According to PBEsol on r2SCAN geometries, one impact of a neutral 50 eV Ar atom on bare monoclinic HfO2(-111) (incident along the normal, aimed at a point 0.1 Å from the highest atom, which is O, on a line that passes 0.10 Å from O at the top and 1.82 Å from Hf 0.9 Å below the top, slab at 0 K, at the moment of the greatest force on the projectile) (remark: not checked against measurements; one trajectory, not a mean) has a potential energy with respect to the substrate at rest and the projectile at infinite separation of 22.05 eV.